DFT results

* Ba2GaVO6 (space group Fm-3m): PBEsol+U effective mass of electrons 1.63 m0